According to DFT (r2SCAN), Pd segregant at the Σ3 (112)[11̄0] STGB in bcc Mo (one solute atom per 0.73 nm²) (remark: not checked against measurements) has a solute segregation energy at the as-cleaved fracture surface, no redistribution to more stable sites, relative to a substitutional site in bulk Mo (negative means attraction to the surface) of -1.40 eV.